Calculated properties

## murdochite-type PbCu6O8
r2SCAN+U results
max. atomic moment: 0.62 Bohr magnetons
magnetisation μ0M: 0.00 T
E(lowest non-FM order) − E(FM): -52 meV per magnetic atom

## Sr2MnSn2O8 [C2/m, No. 12]
r2SCAN+U results
max. atomic moment: 2.68 Bohr magnetons
magnetisation μ0M: 0.00 T
E(lowest non-FM order) − E(FM): -5 meV per magnetic atom

## Y11MnGa20O48 [C2, No. 5]
r2SCANh results
remark: the magnetic order is undecided
max. atomic moment: 3.49 Bohr magnetons
magnetisation μ0M: 0.05 T

## LaEuNi4 [F-43m, No. 216]
r²SCAN results
remark: the magnetic order is undecided
max. atomic moment: 6.72 Bohr magnetons
magnetisation μ0M: 0.00 T
magnitude of the spin polarization at the Fermi level: 0.00 %
E(lowest non-FM order) − E(FM): -1 meV per magnetic atom

## Ba15Cu8PdW8O48 [Pmm2, No. 25]
r2SCAN+U results
max. atomic moment: 0.73 Bohr magnetons
magnetisation μ0M: 0.00 T
E(lowest non-FM order) − E(FM): -20 meV per magnetic atom

## Mn2Co2Ni2SnGe [Amm2, No. 38]
r²SCAN results
max. atomic moment: 3.67 Bohr magnetons
magnetisation μ0M: 1.24 T
magnitude of the spin polarization at the Fermi level: 24 %
E(lowest non-FM order) − E(FM): 62 meV per magnetic atom

## Bi31MoAs16SeS31 [Pm, No. 6]
r2SCAN+rVV10 results
remark: the magnetic order is undecided
max. atomic moment: 1.91 Bohr magnetons
magnetisation μ0M: 0.02 T
E(lowest non-FM order) − E(FM): 0.0 meV per magnetic atom

## Sr2CoGeO6 [P4/mmm, No. 123]
r²SCAN results
max. atomic moment: 1.99 Bohr magnetons
magnetisation μ0M: 0.00 T
magnitude of the spin polarization at the Fermi level: 0.00 %
E(lowest non-FM order) − E(FM): -5 meV per magnetic atom

## Cu2CoSiS4 [I-42m]
r2SCAN+rVV10 results
max. atomic moment: 2.26 Bohr magnetons
magnetisation μ0M: 0.00 T
E(lowest non-FM order) − E(FM): -27 meV per magnetic atom

## BaNi4O8 [R-3m, No. 166]
HSE06 results
max. atomic moment: 1.70 Bohr magnetons
magnetisation μ0M: 0.00 T
E(lowest non-FM order) − E(FM): -3 meV per magnetic atom

## Co3Ni2Pt [C2, No. 5]
r²SCAN results
max. atomic moment: 2.08 Bohr magnetons
magnetisation μ0M: 1.27 T
magnitude of the spin polarization at the Fermi level: 54 %
E(lowest non-FM order) − E(FM): 41 meV per magnetic atom

## CrZr31O15N33 [P1, No. 1]
r²SCAN results
remark: the magnetic order is undecided
max. atomic moment: 0.88 Bohr magnetons

## HgTa2S4 [P1, No. 1]
r2SCAN+rVV10 results
max. atomic moment: 0.29 Bohr magnetons
magnetisation μ0M: 0.00 T
magnitude of the spin polarization at the Fermi level: 0.00 %
E(lowest non-FM order) − E(FM): -10 meV per magnetic atom

## Co2Ni3Pt9 [P2/m]
r²SCAN results
remark: the magnetic order is undecided
max. atomic moment: 2.24 Bohr magnetons
magnetisation μ0M: 0.59 T
magnitude of the spin polarization at the Fermi level: 39 %
E(lowest non-FM order) − E(FM): 0.0 meV per magnetic atom

## BaSrHfNbO6 [F-43m]
r²SCAN results
remark: the magnetic order is undecided
max. atomic moment: 0.15 Bohr magnetons
magnetisation μ0M: 0.03 T
magnitude of the spin polarization at the Fermi level: 11 %
E(lowest non-FM order) − E(FM): 2 meV per magnetic atom

## RbBa4O4 [I4/mmm]
r²SCAN results
remark: the magnetic order is undecided
max. atomic moment: 0.06 Bohr magnetons
magnetisation μ0M: 0.02 T
magnitude of the spin polarization at the Fermi level: 56 %